First-principles data

formula  space group  case  experiment  functional  remark  result
Bi3GaS3Te3  Pm  -  -  r2SCAN+rVV10  -  smallest first-neighbour distance of tellurium 2.674 Å; maximum first-shell bond length around tellurium 3.054 Å
sodium bismuth disulfide  No. 65  -  -  PBEsol+D3(BJ)  doubtful  directionally averaged hole effective mass (harmonic mean) 1.242 mₑ
Zn₂N  No. 136  -  -  PET-OMat-S (machine-learned potential)  -  modulus of rigidity (Hill average) 37.93 GPa; isotropic Young's modulus in the Voigt–Reuss–Hill (VRH) scheme 100.9 GPa; elastic stiffness coefficient c11 198.8 GPa; elastic stiffness coefficient c12 81.25 GPa; elastic stiffness coefficient c13 34.17 GPa; elastic stiffness coefficient c33 198.0 GPa
Ti₂MoNi  No. 123  -  -  DFT (PBEsol)  -  theoretical bandgap 0.00 eV
PbSiGe₂  No. 38  under uniaxial strain of +1.6% in the [100] direction  -  DFT (r2SCAN)  -  average volume per atom 26.3 Å³ per atom
CsIBr  C2/m  C2/m order with 100% unlike pairs  -  MACE-MPA-0 (machine-learned potential)  -  enthalpy of formation -1.35 eV per atom
RbMnBi  No. 129  -  -  PBEsol+DMFT  not the ground state  long-time d-shell moment in the paramagnet (maximum over sites) 3.932 μ_B; maximum short-time (τ = 0) d-shell moment 4.006 μ_B
LiCdInTe₂Se  No. 1  P1 configuration, 50% heteroatomic pairs  -  hybrid DFT (HSE06)  -  calculated density 4.989 g/cc; average nearest-neighbour interatomic distance 2.665 Å; unit-cell parameter a 7.734 Å; b 7.739 Å; unit-cell edge length c 7.755 Å
Ti₈C₂N₃  No. 12  at 6 GPa  -  DFT (r2SCAN)  -  maximum first-shell bond length around carbon 2.114 Å; ΔV/V_0 -2.901 %
Al4BP5  I-4m2  on the lattice of Ga4BP5  -  DFT (PBEsol)  -  elastic stiffness coefficient c33 170.8 GPa; elastic stiffness coefficient c44 64.08 GPa; ν_H 0.286; polycrystalline longitudinal sound velocity 8.321 km/s; transverse sound velocity v_t of the polycrystalline aggregate 4.554 km/s; Debye temperature from elastic constants 574.8 K
barium boride  No. 221  -  Debye temperature = 824 K  DFT (r2SCAN)  -  polycrystalline longitudinal sound velocity 8.804 km/s; transverse sound velocity v_t of the polycrystalline aggregate 5.670 km/s; Debye temperature from elastic constants 830.6 K
Sr₅Ag  No. 123  (100)-plane biaxial strain: +2%  -  hybrid DFT (HSE06)  doubtful  E(ε) − E(0) 4.016 meV atom⁻¹
VMo2Si3C6  P3m1  -  -  DFT (r2SCAN)  -  calculated density 4.864 g/cc; average nearest-neighbour interatomic distance 1.916 Å; unit-cell parameter a 3.106 Å; unit-cell edge length c 16.31 Å; avg. NN distance at the V site (4 neighbors) 1.951 Å
LaPtAl  No. 12  -  -  DFT (PBEsol)  -  theoretical bandgap 0.00 eV
Ti₃Ta₃Si₄  No. 38  -  -  LAK  -  average DOS within approximately ±0.2 eV of the Fermi level 0.305 states/eV per atom
HfPdPb  F-43m  -  -  DFT (r2SCAN)  -  electron effective mass 0.51 mₑ
LuAlH6  R-3m  at 8 GPa  -  r2SCAN+D4  -  average volume per atom 7.3 Å³ per atom
Mo₄Au  No. 69  -  -  DFT (r2SCAN)  -  average DOS within approximately ±0.2 eV of the Fermi level 0.595 states/eV per atom
MnCo₂Ge  No. 225  (001)-plane biaxial strain: +3%  -  hybrid DFT (HSE06)  doubtful  E(ε) − E(0) 2.271 meV atom⁻¹; mean biaxial stress (tension positive) 2.376 GPa
SiSn  I-4  -0.8% biaxial strain in the (001) plane  -  hybrid DFT (HSE06)  -  unit-cell parameter a 9.371 Å; unit-cell edge length c 6.024 Å; calculated density 4.608 g/cc; average nearest-neighbour interatomic distance 2.503 Å; smallest first-neighbour distance of tin 2.591 Å; maximum first-shell bond length around tin 2.776 Å
NaClF  No. 139  (110)-plane biaxial strain: +0.8%  -  DFT (PBEsol)  -  theoretical bandgap 1.89 eV
SrCaAu2Ga2  P-3m1  -2% uniaxial strain along [0001]  -  PET-OMAD-S (machine-learned potential)  -  average volume per atom 22.3 Å³ per atom
AgSe  I4/m  +2.4% uniaxial strain along [001], other dimensions held  -  hybrid DFT (HSE06)  -  average DOS within approximately ±0.2 eV of the Fermi level 0.290 states/eV per atom
Ni₂AgCu₅  No. 12  (010)-plane biaxial strain: +1%  -  DFT (PBEsol)  doubtful: the average over energy may be far from the value at the Fermi level itself, and can even change the other way  average DOS within approximately ±0.2 eV of the Fermi level 0.557 states/eV per atom